Calculated properties

* Hf2SnPtSe8 (P2/m): optB86b-vdW (remark: doubtful: it includes the strain energy of another functional's geometry) formation enthalpy -0.8 eV atom⁻¹